Calculated properties

| compound | system | method | lower end of the Ir–Ir bond-length range [Å] | max. Ir-Ir bond distance [Å] | iridium–chlorine bond distance to the adsorbate [Å] |
|---|---|---|---|---|---|
| Ir(111) (clean surface) | surface Ir atom (bonded to 9 Ir, and to Cl of the adsorbate; 0.1 Å above the adsorbate-free surface's top heavy atom; one of 2 alike) beside intact adsorbed WCl5, areal coverage of 0.98 per square nanometer | r2SCAN+rVV10 | 2.68 | 2.77 | 2.40 |